DFT results

## non-crystalline InGaZnO₄ formed by cooling at 3 kelvin per picosecond, Ga atom (neighbours O at 1.82, 1.82 and 1.85 Å; nearest metal Ga at 2.90 Å; 2.4 Å from the defect) at an O vacancy holding one H (charge 0; as H on metal; the missing O was bonded to 1 In, 1 Ga and 1 Zn; nearest metals Zn at 1.7 Å, In at 2.0 Å, Ga at 2.4 Å, Ga at 3.4 Å and Ga at 3.6 Å)
HSE06 on r2SCAN geometries results
remark: not checked against measurements; a learned potential made the glass; this method's Ga and In couplings were 30 to 70% too small in two measured radicals; the isotropic part lacks core polarization; this form is never the stable one in HSE06
a_iso for ⁶⁹Ga: 735 MHz
smallest-magnitude principal component of the ⁶⁹Ga HFC tensor: 684 MHz
intermediate-magnitude ⁶⁹Ga A-tensor principal component: 691 MHz
largest-magnitude ⁶⁹Ga A-tensor principal component: 829 MHz